At the r²SCAN level, Re at the bcc Mo Σ11 (113)[1-10] symmetric tilt boundary (substitutional at a Mo site 2.3 Å from the GB plane, one solute per 0.99 nm²) (remark: this method missed its lab check) shows a segregation energy from substitutional solution in bulk molybdenum (negative when the solute is bound) of -0.18 eV.
According to r²SCAN, F at the Mo(110)/TiN(111) coincidence interface with N-terminated TiN (minimum-energy interstitial site, 1 solute atom/0.98 nm², supercell matching 14:13 surface cells, rotation θ = 0.8°, ε(TiN) = 0.2%, -2.7%) (remark: not checked against measurements; an idealized interface, with no sites tried inside the TiN) has a segregation energy from substitutional solution in bulk molybdenum (negative when the solute is bound) of -1.87 eV.
At the r²SCAN level, titanium at the coincidence-lattice interface of molybdenum (110) with the nitrogen-terminated (0001) face of WC-type TaN (most compressed Mo site substituted (one solute per 1.05 nm²), 15:14 commensurate cells, misorientation 0.4°, TaN strains 1.4% and -0.7%) (remark: not checked against measurements; an idealized interface, with no sites tried inside the TaN) shows a segregation energy from substitutional solution in bulk molybdenum (negative when the solute is bound) of -0.78 eV.
At the r²SCAN level, In at the coincidence interface of Mo(110) with Al-terminated α-Al2O3(0001) (substituting for Mo 1.5 Å from the interface plane, one solute atom per 0.77 nm², matched at 11:4 surface cells, rotated by 7.1°, Al2O3 strained by 2.4% and -3.9%) (remark: not checked against measurements; an idealized interface, with no sites tried inside the Al2O3; the cell's two interfaces act on each other across the thin layer) shows a segregation energy from substitutional solution in bulk molybdenum (negative when the solute is bound) of -0.67 eV.